Calculated properties

## a-InGaZnO4 (low density, 4.75 g/cc), O atom (bonded to 2 Ga and 1 Zn; 3.63 Å from the defect) at interstitial H (charge -1; as a hydroxyl; nearest metals Zn at 2.6 Å, In at 2.7 Å, Ga at 2.7 Å, Zn at 2.8 Å and Ga at 2.9 Å)
HSE06 on r2SCAN geometries results
remark: such values missed their lab check; a learned potential made the glass; metals trap two of the electrons, and in HSE06 such forms are almost never as stable as charge +1; includes a lasting rearrangement of the glass; the sign means little, as η is near 1
C_Q(¹⁷O): 4.53 MHz